{"formula": "AlCl₃* dissociation to AlCl₂* + Cl* over I-precovered (6.8 nm⁻²), Al-terminated θ-CuAl₂(001)", "case": "simulation cell of 1.46 nm² in the surface plane", "xc": "rev-vdW-DF2", "remark": "the saddle has no imaginary mode on a rigid slab; the surface itself rearranges; the layer rearranges into a higher form than its reference, and a lower one may exist", "length of the breaking Al-Cl bond in the transition state [Å]": 2.94, "Q_ads^TS (Bader, net) [e]": -0.63, "ZPE correction to Ea,fwd [eV]": -0.01}
{"formula": "a Ga vacancy near the interface of SiO2 on GaN(1-100)", "case": "1.5 Å into the GaN from interface 2, at a site bonded to 4 N", "xc": "HSE06", "remark": "one site in one model; this method missed its lab check", "Fermi-contact term A_iso for N-14, atom of highest spin density, q = -2 [MHz]": 36.6}
{"formula": "3C-SiC", "case": "B on the Si site paired with a C antisite on the Si site, 3C polytype, charge 0, spin 1/2, about Cs symmetry, nucleus: C with 4 C at 1.57 to 1.68 Å, part of the defect, 1.57 Å from the atom with the most spin", "xc": "r2SCAN on HSE06 geometries", "∫(ρ↑ − ρ↓) dV over the atom's Voronoi cell [electrons]": -0.012}
{"formula": "zinc-blende CdS", "sg": "F-43m", "case": "Rh on the Cd site", "xc": "DD-RSH-CAM", "remark": "less sure for a partly filled d or f shell", "transition level ε(+1/0) measured from the VBM [eV]": 0.42, "transition level ε(+1/0) measured down from the CBM [eV]": 2.26}
{"formula": "amorphous 1:4:1 indium-gallium-zinc oxide", "case": "O atom (bonded to 2 Ga and 1 Zn at 1.86 to 1.92 Å), undefected host, quenched structure no. 4", "xc": "HSE06 on r2SCAN geometries", "remark": "such values missed their lab check; a learned potential made the glass", "¹⁷O C_Q [MHz]": 5.62}
{"formula": "the aqueous cleavage of the Ti-O bond of Ti(OH)3-OTi(OH)3 (a cluster model of TiO2) by H3PO4", "case": "1 further explicit water, etchant at 1 mol/L, a path on which the metal first binds the new group", "xc": "ωB97M-V/C-PCM//B3LYP-D4", "remark": "this method missed its lab check; rough, as its top isn't a saddle; B3LYP-D4 and ωB97M-V disagree, so the saddle may be misplaced; the metal has fewer neighbors than in many solids, so may react far more easily than its film; the metal may hold too few waters; ωB97M-V's barriers on metals are below measured ones; forms with a further bridge, which can be much lower, were left out", "largest free energy barrier at 25 °C measured from the reactants or any preceding minimum [kJ mol⁻¹]": 57.8, "log10 of the pseudo-first-order Eyring rate constant per bond in s⁻¹ at 25 °C and 1 mol/L etchant": 2.7}
{"formula": "layered hexagonal (held flat) AlN with Ca on 16.7% of the cation sites and Ti on 16.7% of the cation sites", "case": "clamped to the wurtzite phase's (0001) plane at +2% biaxial strain, one quasi-random Al32Ca8Ti8N48 cell", "xc": "r2SCAN", "remark": "not checked against measurements", "ΔE vs. wurtzite film [meV per formula unit]": 223.5}
{"formula": "N substituting for O near the a-Al₂O₃/a-InGaZn₄O₇ interface", "case": "at a depth of 2.2 Å in amorphous InGaZn₄O₇ from interface 1, 4-fold coordinated by Zn", "xc": "HSE06", "remark": "one site in one model; a metastable level; the glass itself may hold the carrier; this method missed its lab check", "optical (vertical) transition level ε_opt(+1→0) with respect to the valence band maximum of amorphous InGaZn₄O₇ [eV]": 1.83, "relaxation energy after the vertical transition from charge +1 to 0 [eV]": 1.15, "optical (vertical) transition level ε_opt(0→+1) with respect to the valence band maximum of amorphous InGaZn₄O₇ [eV]": -0.12, "relaxation energy after the vertical transition from charge 0 to +1 [eV]": 0.80, "configuration coordinate displacement ΔQ for the +1/0 transition [amu^½ Å]": 4.1}
{"formula": "monoclinic ZrO₂", "case": "C on the O site paired with Ge on the Zr site, q = +2, 3-coordinate O site, point group C1", "xc": "RPBE at r2SCAN's lattice", "mean C–O distance (defect C to 2 O neighbours) [Å]": 1.289}
{"formula": "hexagonal La2O3", "sg": "P-3m1", "case": "Ge on La's site next to a vacancy of La, charge -1, spin 1/2, about C1 symmetry, nucleus: La with 7 O at 2.35 to 2.69 Å, 2.69 Å from the atom with the most spin", "xc": "DD-PBE0 on HSE06 geometries", "remark": "this charge is never the stable one; the isotropic part lacks core polarization", "isotropic part of the ¹³⁹La hyperfine tensor [MHz]": -12.4, "anisotropic HF constant b of ¹³⁹La (defined by A∥ = a + 2b) [MHz]": -1.40}
{"formula": "a-SiO₂ functionalized with OH at 4.1 groups/nm²", "case": "C atom (in C4H12NSi; bonded to 2 H, N and C; one of 2 alike) of the adsorbed product of the step O-H* + SiH2(NEt2)2 → O-SiH2(NEt2)* + HNEt2, adsorbed at a surface density of 0.69 × 10¹⁴ per cm²", "xc": "HSE06 ΔSCF on r2SCAN+rVV10 geometries", "remark": "not checked against measurements; one small patch, and a learned potential made the glass; the surface is metastable, as it has a lower form; the product may have lower forms", "ΔBE C 1s vs. C bonded to 2 H, N and C in SiH2(NEt2)2(g) [eV]": -0.02}
{"formula": "initially clean Al(110) surface with O at a coverage of 1.1 × 10¹⁴ cm⁻²", "case": "recoil ejection of Al from the surface, Al launched straight out along the surface normal, E_recoil = 5.551 eV, 6×Al-Al + 1×Al-O bonds, 0.43 Å under the highest atom, A = 0.90 nm², T = 0 K, one run", "xc": "r2SCAN molecular dynamics", "potential energy change at 8.53 fs [eV]": 0.34, "potential energy change at 17.57 fs [eV]": 0.81, "potential energy change at 25.48 fs [eV]": 1.26, "potential energy change at 35.68 fs [eV]": 1.93, "potential energy change at 47.13 fs [eV]": 2.65, "potential energy change at 58.12 fs [eV]": 3.23}